Calculated properties

Task: estimate the PET-OMat-S (machine-learned potential) result for Ti6GaAlC2 (space group P4/mmm).
Answer: bulk modulus 150 GPa

Experimentally, K2SnBr6 (phase not stated) has a bulk modulus of 12.5 GPa.
Task: estimate the PBEsol result for cubic potassium hexabromostannate.
Answer: bulk modulus 14 GPa

Task: estimate the PBE+U result for Bi2Co2Ga2O9 (space group Pbam).
Answer: largest spin moment on one atom 0.000 μB

Q: What does r²SCAN give for Ga6PAs3Sb2 (space group P3m1)?
A: The density of states within about 0.4 eV of the Fermi level is 0.398 states/eV per atom.

Task: estimate the PBE result for δ-NiIn (space group Pm-3m).
Answer: density of states within about 0.2 eV of the Fermi level 0.469 states/eV per atom and mean Fermi velocity 7.137 10⁵ m/s

As measured, HfSe2 (P-3m1) has a band gap of 1.1 eV.
Task: estimate the HSE03 result for CdI2-type hafnium diselenide.
Answer: calculated band gap 0.76 eV

Task: estimate the PBE result for Sr4Cd4Pb3Te3 (space group Cm).
Answer: lattice constant a 17.41 Å, lattice constant b 4.511 Å, lattice constant c 14.22 Å, density 6.271 g/cm³, mean distance to the nearest neighbour 3.109 Å and β of the conventional cell 121.1 °

Task: estimate the SevenNet-0 (machine-learned potential) result for ThOs2Si2 (space group I4/mmm) (+3% uniaxial strain along [001]).
Answer: lowest optical phonon at the zone centre (negative if imaginary) 53.16 cm⁻¹

Q: What does HSE06 give for ScGaO3 (space group R-3)?
A: The calculated smallest direct gap is 6.466 eV.

Task: estimate the PBE result for TiGeO4 (space group Cmmm).
Answer: lattice constant a 6.478 Å, lattice constant b 6.505 Å, lattice constant c 2.920 Å, density 4.980 g/cm³ and mean distance to the nearest neighbour 1.930 Å

Task: estimate the PET-OMAD-S (machine-learned potential) result for AlCu (space group P4/mmm) (-2% biaxial strain parallel to (110)) (remark: doubtful: it relaxed to a cell whose proportions differ from the given one's by over 8%).
Answer: lowest optical phonon at the zone centre (negative if imaginary) 223.0 cm⁻¹

Q: What does SevenNet-0 (machine-learned potential) give for a two-dimensional structure of cadmium(II) iodide (biaxial in-plane strain ε = -3%)?
A: The lowest optical phonon at the zone centre (negative if imaginary) is 44.77 cm⁻¹.

Task: estimate the GFN1-xTB (tight binding) result for a two-dimensional structure of ZrSSe.
Answer: mean electron mass 1.09 electron masses

Task: estimate the rev-vdW-DF2 result for Bi2FeAlO6 (space group Pmm2) ((001) in-plane biaxial strain of +2%, no out-of-plane cell relaxation) (remark: not the ground state).
Answer: largest spin moment on one atom 3.901 μB, energy relative to the unstrained cell 9.221 meV/atom and mean in-plane stress, positive in tension 5.891 GPa

Task: estimate the PBE+D3(BJ) result for ZnSiN2 (space group P-6m2) (at 1.5 GPa).
Answer: lattice constant a 3.135 Å, lattice constant c 5.355 Å, density 4.427 g/cm³, mean distance to the nearest neighbour 1.810 Å, shortest distance from Zn to its first shell of neighbours 1.810 Å and longest distance from Zn to its first shell of neighbours 1.810 Å

Q: What does LDA give for Ge2CO2 (space group I-4m2) (-1.6% biaxial strain parallel to (001))?
A: The volume is 11.3 Å³ per atom.

Task: estimate the PBE result for Hf9Mn4As (space group P6_3/mmc).
Answer: net moment 0.19 μB per atom

Task: estimate the revTPSS result for CoNiB (space group Fmmm) (-3.6% biaxial strain in the (100) plane).
Answer: net moment 0.26 μB per atom

Q: What does MACE-MPA-0 (machine-learned potential) give for In3GaN4 (space group Pm)?
A: The volume is 14.9 Å³ per atom.

Q: What does PBEsol give for InGaPAs (space group P3m1) (at a pressure of 2 GPa)?
A: The volume is 23.3 Å³ per atom.

Task: estimate the HSE03 result for Ga2Sb3N4As (space group Imm2).
Answer: calculated band gap 0.00 eV

Task: estimate the EAM (force field) result for Co2AlNi (space group Pmmm).
Answer: shear modulus (Hill average) 39.77 GPa, Young's modulus (Hill average) 106.3 GPa, Poisson's ratio (Hill average) 0.336, longitudinal speed of sound in a polycrystal 4.835 km/s, transverse speed of sound in a polycrystal 2.404 km/s and elastic Debye temperature 348.1 K

Task: estimate the PBEsol result for Sc2GaAlO6 (space group R3).
Answer: volume 10.2 Å³ per atom

Q: What does PBEsol give for CdZnO2 (space group P3m1) ((0001) in-plane biaxial strain of -1.5%, no out-of-plane cell relaxation)?
A: The mean distance to the nearest neighbour is 2.000 Å, the shortest distance from Zn to its first shell of neighbours is 1.922 Å and the longest distance from Zn to its first shell of neighbours is 2.008 Å.